At the optB88-vdW level, the (100) surface of LaNiGeN (P4/nmm) (3.8 Å film) shows a work function φ of 2.79 eV. At the BEEF-vdW level, the (101) surface of SrCu4Ga4 (I4/m) (7.9 Å film) shows a work function φ of 4.45 eV. At the HSE12 level, tetragonal Ti-Ni-Cu compound TiNi₂Cu(110) surface (P4/mmm) (film thickness 4.3 Å) shows a work function φ of 4.33 eV. According to r2SCAN+SOC, Pb incorporated on the Si sublattice (Pb_Si) (site 2 of 3) in a sheet of Ge₂Si₃C₅ (1 in every 12 substituted) (remark: doubtful) has a work function φ of 4.69 eV.